Simulation summary

According to LAK on r2SCAN geometries, an In atom (bonded to 5 O; to 6 O without the defect; 3.27 Å from the defect) at interstitial H (charge +1; as a hydroxyl; nearest metals In at 2.5 Å, In at 2.7 Å, In at 2.7 Å, In at 2.7 Å and Zn at 2.7 Å) in amorphous In-Ga-Zn-O (In:Ga:Zn = 2:2:1) (remark: such values missed their lab check, which had only other elements; a learned potential made the glass; includes a lasting rearrangement of the glass) has a QCC C_Q for In-115 of -319 MHz. According to DFT-r2SCAN, an O atom (bonded to 3 In; 3.69 Å from the defect) at an O vacancy holding one H (charge -1; as H on metal; the missing O was bonded to 1 In, 2 Ga and 1 Zn; nearest metals Ga at 2.0 Å, Zn at 2.0 Å, Ga at 2.2 Å, In at 2.4 Å and Zn at 3.3 Å) in amorphous InGaZnO4 (remark: such values missed their lab check; a learned potential made the glass; it may ionize in a larger cell; metals trap two of the electrons, and in HSE06 such forms are almost never as stable as charge +1) has a ¹⁷O quadrupolar coupling constant C_Q of 5.14 MHz and an electric field gradient asymmetry parameter of 0.76. At the HSE06 on r2SCAN+rVV10 geometries level, a free-standing (110) film of 6 cation layers cut from tetragonal (P42/nmc) Hf0.5Zr0.5O2 (indexed on a 3.6 × 3.6 × 5.2 Å cell, Hf and Zr in alternate planes, with 2 HCl taken up on each face per 26 Å² cell) (remark: not checked against measurements; it may have no barrier to the lower form; sensitive to the arrangement of H; only metastable; the k-mesh can miss a band edge) shows an electron affinity from the bulk CBM, averaged over both surfaces of 3.69 eV. According to DFT-PBEsol, W6/Ag(111) (adsorption only, no surface reaction) (remark: the same calculation in r2SCAN+rVV10 missed its lab check; rests on an intact structure that is metastable against reacting with the surface) has an energy of the heaped or upright form less the flat-lying form of -0.95 eV. At the r2SCAN+rVV10 level, host Hf-O bond close to the interface of an amorphous HfO₂ film on amorphous InGa₃Zn₂O₈ (3.0 Å into the amorphous HfO2 from interface 1, total charge 0, reaction: Hf-O + H2 → Hf-H + H-O) (remark: one path at one site in one model; the products have a lower arrangement; not checked against measurements) shows an EFS relative to neutral site + H₂(g) of 1.27 eV. According to HSE06 on r2SCAN+rVV10 geometries, tetragonal (P42/nmc) ZrO2 with La on 12.5% of the cation sites and compensating vacancies on 3.12% of the O sites, with the dopants clustered on neighbouring sites (stress-free, Zr28La4O62 cell) (remark: not checked against measurements; the tetragonal cell is distorted, and is tetragonal only on average) has a calculated bandgap energy (counting any defect levels) of 5.33 eV. At the PBEsol + transition-state theory with r2SCAN vibrations level, the aluminum vacancy on the Al/Rh-terminated (211) face of RhAl in the CsCl structure (unreconstructed) (remark: the same calculation in r2SCAN missed its lab check on pure metals' adatoms; this ideal face wouldn't be stable in equilibrium) shows a lg D_defect (D in cm²/s, 300 °C, ⊥ [01-1]) of -25.9, a log10 of the mass-transfer surface diffusivity δs·Ds in cm^3/s across [01-1] at 100 °C, stoichiometric composition of -64.3, a log10 of the mass-transfer surface diffusivity δs·Ds in cm^3/s across [01-1] at 300 °C, stoichiometric composition of -44.5 and a log10 of the mass-transfer surface diffusivity δs·Ds in cm^3/s across [01-1] at 400 °C, stoichiometric composition of -39.1. At the rev-vdW-DF2 level, the reaction W((CH3)3CN)2(N(CH3)2)2(g) + 2 SiH4(g) → WSi2(s) + 2 CH3C(CH2)CH3(g) + 2 CH3NCH2(g) + 3 H2(g) + 2 NH3(g) (remark: this method missed its lab check, putting depositions too far uphill) shows a ΔE_elec of reaction of 1.34 eV, a ΔrG at 200 °C, pi = 1 bar for every gas of -2.99 eV, a ΔrG at 300 °C, pi = 1 bar for every gas of -3.83 eV and a ΔrG at 400 °C, pi = 1 bar for every gas of -4.68 eV. According to ωB97M-V//ωB97X-D3(BJ), gaseous MoF2Cl⁻ (quintet, anion of: chlorodifluoromolybdenum) has a triplet–quintet electronic energy gap, E(triplet) − E(quintet) of 0.32 eV. At the PBEsol on r2SCAN geometries level, Mo vacancy hopping in tetragonal dimolybdenum nitride (space group I4₁/amd) (self-diffusion) (remark: not checked against measurements; the host's order may not be its lowest; the perfect host can distort, which makes this less sure; a lower path may be missing; activation energies built on it missed their lab check) shows a migration barrier Em (∥ [100]) of 2.54 eV and an upper bound on the migration barrier for three-dimensional diffusion of 2.54 eV. At the ωB97M-V//ωB97X-D3(BJ) level, the polar dissociation of an isolated ScCl₃(PH₃) molecule to ScCl₃⁻ and PH₃⁺ by electron impact (remark: not checked against measurements) shows a thermochemical threshold Eth(0 K) of 8.79 eV. According to ωB97M-V without VV10//ωB97X-D3(BJ), gaseous RhBr4 (name: rhodium tetrabromide) (remark: not checked against measurements) has an α_iso (static, electronic) of 21.1 Å³. According to DFT-HSE06, Au incorporated on the In sublattice (Au_In) in zinc-blende indium(III) arsenide (space group F-43m) has a nearest-neighbour distance dNN of Au (neighbour: As), charge 0 of 2.50 Å and an Au off-site displacement, q = 0 of 0.05 Å. According to ωB97M-V//ωB97X-D3(BJ), the gas-phase dissociation SiH3(StBu) → SiH2(StBu) + H (remark: not checked against measurements) has a bond dissociation energy at 0 K of 3.81 eV. According to r2SCAN+rVV10, HCOOH adsorbed on bare rutile SnO2(110) (coverage 0.78 per nm², intact) (remark: at best metastable, as a reacted form is lower in r2SCAN+rVV10) has an adsorbate net charge from Bader analysis of 0.08 e and a vacuum level shift upon adsorption of -0.92 eV. At the PW6B95-D3(BJ)//ωB97X-D3(BJ) level, the vapor-phase conversion of Ir(acac)(CO) into IrH(CH₃O)(acac)(CO) by oxidative addition of CH₃OH (acac: acetylacetonate) (remark: the same calculation in ωB97M-V missed its lab check on activation energies) shows a ΔH‡ (298 K, singlet path, vs. separated reactants) of -45.9 kJ/mol.